First-principles data

crystal & space group & system & theory & remark & net spin magnetization integrated over the cell [Bohr magnetons] & largest atomic spin magnetic moment [Bohr magnetons] \\
\hline
Cs$_{2}$NaVF$_{6}$ & No. 166 & neutral Vac$_{Cs}$ (site 1 of 2), simulation box of 40 atoms & r²SCAN & doubtful: the cell isn't fully relaxed & 7 & 1.623 \\